r2SCAN+rVV10 run on (10-11) carbon dioxide surface in R-3c finished: surface energy = 0.13 J/m2
r2SCAN+U+rVV10 run on orthorhombic Ni4Nb2O9 in Pbcn finished: bulk modulus = 185 GPa
DD-r2SCANH run on olivine-type LiScSiO4 finished: calculated band gap = 8.42 eV
r2SCAN+U run on Zn3Ni2Mn4O12 in C2/c finished: volume = 10.3 Å³/atom
PBEsol run on (114) YPd2Si2 surface in I4/mmm finished: work function = 4.08 eV
r2SCAN run on (111) Ti3SbH surface in Pm-3m finished: work function = 4.15 eV
r2SCAN run on Zn2VO4 in Imma finished: energy of formation = -2.04 eV/atom
r2SCAN run on SrHf(BO3)2 in R-3 finished: net moment = 0.00 μB/atom